V₄O₅F₇ (P1) by r²SCAN+U (remark: the magnetic order is undecided) -> magnetic moment 0.19 μB/atom
Ti₃VN₄ (Pm3̄m) by r²SCAN-L -> magnetic moment 0.00 μB/atom